Relaxed structures from a DFT study of CoCp2 adsorbed on 4H-SiC(0001), with one OH on each top Si atom

They can include metastable forms and reference structures, such as a clean host or a free molecule. Learned potentials proposed many of the starting structures, and made any amorphous part.

A slab (C58CoH34O12Si48, net moment 1 μB), relaxed in r2SCAN+rVV10 with the first 36 atoms held:
153
Lattice="10.6518 0 0 -5.3259 9.2248 0 0 0 32" pbc="T T F"
H 0 0 5
H 5.326 0 5
H 2.663 1.538 5
H 7.989 1.538 5
H 0 3.075 5
H 5.326 3.075 5
H -2.663 4.613 5
H 2.663 4.613 5
H 0 6.15 5
H 5.326 6.15 5
H -2.663 7.688 5
H 2.663 7.688 5
C 0 0 6.098
C 5.326 0 6.098
C 2.663 1.537 6.098
C 7.989 1.537 6.098
C 0 3.075 6.098
C 5.326 3.075 6.098
C -2.663 4.612 6.098
C 2.663 4.612 6.098
C 0 6.15 6.098
C 5.326 6.15 6.098
C -2.663 7.687 6.098
C 2.663 7.687 6.098
Si 3.551 0 6.729
Si 8.877 0 6.729
Si 0.888 1.537 6.729
Si 6.213 1.537 6.729
Si -1.775 3.075 6.729
Si 3.551 3.075 6.729
Si 0.888 4.612 6.729
Si 6.213 4.612 6.729
Si -1.775 6.15 6.729
Si 3.551 6.15 6.729
Si -4.438 7.687 6.729
Si 0.888 7.687 6.729
C 3.55 0.001 8.617
C 8.877 0.001 8.617
C 0.888 1.536 8.617
C 6.213 1.536 8.617
C -1.775 3.076 8.617
C 3.551 3.076 8.617
C 0.888 4.611 8.617
C 6.214 4.611 8.617
C -1.775 6.151 8.617
C 3.551 6.151 8.617
C -4.438 7.686 8.617
C 0.888 7.686 8.617
Si 2.663 1.539 9.246
Si 7.989 1.539 9.245
Si 0 3.073 9.246
Si 5.326 3.073 9.246
Si -2.663 4.614 9.246
Si 2.663 4.614 9.246
Si 0 6.148 9.246
Si 5.326 6.148 9.246
Si -2.663 7.689 9.247
Si 2.663 7.689 9.246
Si -5.326 9.223 9.246
Si 0 9.223 9.246
C 2.663 1.542 11.13
C 7.989 1.542 11.128
C 0 3.07 11.13
C 5.326 3.07 11.128
C -2.663 4.617 11.129
C 2.663 4.617 11.13
C 0 6.145 11.13
C 5.326 6.145 11.129
C -2.663 7.692 11.13
C 2.663 7.691 11.129
C 0 9.22 11.128
C 5.326 9.22 11.13
Si 1.776 0.007 11.766
Si 7.101 0.006 11.762
Si 4.439 1.531 11.763
Si 9.764 1.531 11.763
Si 1.776 3.081 11.765
Si 7.101 3.082 11.762
Si -0.888 4.606 11.765
Si 4.438 4.605 11.764
Si -3.551 6.157 11.764
Si 1.775 6.156 11.764
Si -0.888 7.681 11.764
Si 4.438 7.68 11.764
C 1.781 0.019 13.66
C 7.106 0.016 13.652
C 4.445 1.52 13.654
C 9.769 1.52 13.655
C 1.78 3.092 13.658
C 7.107 3.093 13.652
C -0.883 4.595 13.658
C 4.444 4.594 13.656
C -3.546 6.168 13.655
C 1.781 6.167 13.656
C -0.882 7.67 13.657
C 4.443 7.669 13.656
Si 2.678 1.56 14.267
Si 7.999 1.557 14.259
Si 0.01 3.053 14.266
Si 5.339 3.054 14.265
Si -2.652 4.633 14.263
Si 2.675 4.633 14.264
Si 0.012 6.13 14.266
Si 5.338 6.129 14.264
Si -2.651 7.707 14.266
Si 2.674 7.708 14.263
Si -5.315 9.205 14.264
Si 0.013 9.206 14.264
O 2.805 1.638 15.913
O 8.095 1.631 15.905
O 0.119 2.979 15.912
O 5.452 2.983 15.913
O -2.558 4.718 15.913
O 2.774 4.714 15.914
O 0.12 6.053 15.916
O 5.443 6.053 15.914
O -2.546 7.781 15.915
O 2.768 7.786 15.915
O -5.226 9.119 15.914
O 0.128 9.132 15.912
H 7.291 1.981 16.321
H 4.664 2.61 16.338
H 1.991 5.125 16.313
H 7.291 5.093 16.31
H -0.682 5.699 16.33
H 4.655 5.666 16.326
H -3.346 8.137 16.33
H 1.961 8.151 16.313
H 4.626 8.74 16.312
H -0.675 8.793 16.337
H 2.047 2.051 16.353
H -0.658 2.602 16.354
H 0.879 0.951 17.933
H 8.259 3.414 17.988
H 1.038 3.63 18.136
H 8.245 0.736 18.276
C 0.974 1.522 18.845
C 8.248 2.867 18.919
C 1.067 2.925 18.952
C 8.259 1.462 19.075
Co -0.66 2.204 19.932
C 0.988 0.97 20.178
C 8.371 3.429 20.225
C 1.063 3.244 20.348
H -4.397 9.145 20.42
C 8.274 1.159 20.485
H -2.211 4.483 20.451
H 1.084 4.242 20.762
H 8.277 0.168 20.912
C 1.105 2.032 21.1
C 8.306 2.373 21.194
H 1.119 1.95 22.175
H 8.355 2.491 22.265

A slab (C58CoH34O12Si48, net moment 1 μB), relaxed in r2SCAN+rVV10 with the first 36 atoms held:
153
Lattice="10.6518 0 0 -5.3259 9.2248 0 0 0 32" pbc="T T F"
H 0 0 5
H 5.326 0 5
H 2.663 1.538 5
H 7.989 1.538 5
H 0 3.075 5
H 5.326 3.075 5
H -2.663 4.613 5
H 2.663 4.613 5
H 0 6.15 5
H 5.326 6.15 5
H -2.663 7.688 5
H 2.663 7.688 5
C 0 0 6.098
C 5.326 0 6.098
C 2.663 1.537 6.098
C 7.989 1.537 6.098
C 0 3.075 6.098
C 5.326 3.075 6.098
C -2.663 4.612 6.098
C 2.663 4.612 6.098
C 0 6.15 6.098
C 5.326 6.15 6.098
C -2.663 7.687 6.098
C 2.663 7.687 6.098
Si 3.551 0 6.729
Si 8.877 0 6.729
Si 0.888 1.537 6.729
Si 6.213 1.537 6.729
Si -1.775 3.075 6.729
Si 3.551 3.075 6.729
Si 0.888 4.612 6.729
Si 6.213 4.612 6.729
Si -1.775 6.15 6.729
Si 3.551 6.15 6.729
Si -4.438 7.687 6.729
Si 0.888 7.687 6.729
C 3.551 0.001 8.617
C 8.877 0.001 8.617
C 0.888 1.536 8.617
C 6.214 1.536 8.617
C -1.775 3.076 8.617
C 3.551 3.076 8.617
C 0.888 4.611 8.617
C 6.214 4.611 8.617
C -1.775 6.151 8.617
C 3.551 6.151 8.617
C -4.438 7.686 8.617
C 0.888 7.686 8.617
Si 2.664 1.539 9.246
Si 7.989 1.539 9.246
Si 0 3.073 9.246
Si 5.326 3.073 9.246
Si -2.663 4.614 9.245
Si 2.663 4.614 9.246
Si 0 6.148 9.246
Si 5.326 6.148 9.246
Si -2.663 7.689 9.246
Si 2.663 7.689 9.246
Si -5.325 9.223 9.246
Si 0 9.223 9.246
C 2.664 1.542 11.13
C 7.99 1.542 11.129
C 0 3.07 11.129
C 5.326 3.07 11.129
C -2.662 4.617 11.128
C 2.663 4.616 11.129
C 0 6.146 11.129
C 5.327 6.145 11.129
C -2.662 7.692 11.13
C 2.663 7.692 11.129
C 0 9.22 11.13
C 5.327 9.22 11.129
Si 1.776 0.006 11.764
Si 7.102 0.007 11.763
Si 4.439 1.531 11.765
Si 9.765 1.53 11.764
Si 1.775 3.08 11.764
Si 7.101 3.082 11.762
Si -0.887 4.606 11.763
Si 4.438 4.606 11.763
Si -3.55 6.156 11.764
Si 1.775 6.156 11.763
Si -0.887 7.681 11.765
Si 4.439 7.681 11.763
C 1.781 0.017 13.656
C 7.108 0.018 13.655
C 4.444 1.52 13.659
C 9.771 1.52 13.657
C 1.781 3.09 13.655
C 7.106 3.094 13.653
C -0.882 4.596 13.654
C 4.443 4.595 13.655
C -3.544 6.167 13.656
C 1.781 6.166 13.655
C -0.881 7.671 13.657
C 4.445 7.669 13.655
Si 2.675 1.556 14.266
Si 8.001 1.56 14.261
Si 0.012 3.056 14.263
Si 5.339 3.056 14.265
Si -2.65 4.633 14.263
Si 2.675 4.63 14.263
Si 0.013 6.13 14.265
Si 5.338 6.128 14.263
Si -2.65 7.707 14.265
Si 2.676 7.707 14.259
Si -5.314 9.203 14.266
Si 0.014 9.205 14.267
O 2.775 1.629 15.915
O 8.104 1.648 15.907
O 0.119 2.993 15.913
O 5.451 2.987 15.913
O -2.538 4.704 15.912
O 2.776 4.697 15.912
O 5.446 6.048 15.91
O 0.116 6.055 15.915
O -2.548 7.789 15.915
O 2.778 7.786 15.907
O -5.207 9.118 15.916
O 0.122 9.127 15.917
H 1.982 2.005 16.328
H 7.324 2.051 16.32
H 4.656 2.632 16.339
H -0.704 2.701 16.335
H 1.958 5.015 16.326
H 7.315 5.052 16.337
H 4.67 5.65 16.335
H -0.684 5.693 16.327
H 1.976 8.146 16.319
H -3.336 8.19 16.316
H 4.658 8.735 16.336
H -0.677 8.76 16.328
H 9.946 1.142 17.992
H 3.092 6.523 18.001
H 7.346 0.433 18.126
H 5.701 7.135 18.191
C 9.369 1.029 18.897
C 3.639 6.638 18.925
C 7.988 0.628 18.973
C 5.037 6.96 19.023
Co 3.819 8.43 19.918
C 9.847 1.161 20.213
C 3.119 6.451 20.236
C 7.596 0.599 20.336
C 5.347 7.08 20.389
H 0.204 1.406 20.507
H 2.101 6.201 20.49
H 6.623 0.333 20.716
H 6.301 7.361 20.808
C 8.764 0.843 21.106
C 4.15 6.801 21.141
H 8.824 0.837 22.184
H 4.069 6.825 22.217
